rev-vdW-DF2 run on Hf3TaSe8 [P-3m1, no. 164], neutral interstitial tantalum (Ta_i), 36-atom cell, from the pure elements (remark: doubtful: it includes the strain energy of another functional's geometry) finished: formation energy = 1.2 eV
r2SCAN+D3(BJ)-ATM+SOC run on Ti4TaN4 [I4/m], (100) surface, 10.0 Å film finished: work function = 2.9 eV
LDA run on Ag2SbTe2Se [Cmc21, no. 36] finished: theoretical band gap = 0.0 eV
HSE06 run on CaIrB [C2/m], (100) surface, 3.5 Å film finished: work function = 3.8 eV
r2SCAN run on Sc2In3(1 0 0) surface [P4/m, no. 83], 10.6 Å film finished: work function = 3.8 eV
HSE06 run on Zr2Nb3Fe [R-3m], Mo substituting for Fe, 1 in 4 (remark: doubtful: it includes the strain energy of another functional's geometry) finished: substitution energy = -1.1 eV
HISS run on MnRhAsO [P4/nmm], neutral N interstitial, 32-atom cell finished: net spin moment of the cell = 2.385 μB, largest spin moment on one atom = 4.273 μB
HSE06 run on SrMg5P4 [P-3m1], (11-20) surface, 4.2 Å film finished: theoretical band gap = 2.0 eV
PBEsol run on PbAt2 [R-3m], sheet, 3 layers finished: ionization energy = 5.7 eV
HSE03 run on Hf2Nb2CN2 [Imm2], (100) surface, 8.8 Å film finished: work function = 3.1 eV
vdW-DF-cx run on BaPbTi2O6 [Amm2, no. 38] finished: theoretical widest gap near the Fermi level = 1.776 eV, theoretical gap between filled and empty levels = 1.776 eV
PBEsol run on Cd2HgSTe2 [I-4m2], neutral Te-on-Cd antisite, 30-atom cell finished: mean outward shift of the defect site's first shell of neighbours = 0.047 Å, largest shift of a host atom = 0.404 Å
PBEsol run on AuCu3-type YbIn3(1 1 1) surface, 7.9 Å film finished: density of states within about 0.2 eV of the Fermi level = 1.160 states/eV per atom
PBEsol run on Ti3Ru2Cu [P4/mmm, no. 123] finished: lowest optical phonon at the zone centre (negative if imaginary) = 104.1 cm⁻¹
PET-MAD-S 1.6 (machine-learned potential) run on A15 Cr, substitutional zirconium impurity (Zr_Cr) (12-fold site), 1 in 32 finished: substitution energy = 1.8 eV
MEAM (force field) run on CoNi4 [C2/m, no. 12] (remark: without LO-TO splitting) finished: highest zone-center phonon frequency = 312 cm-1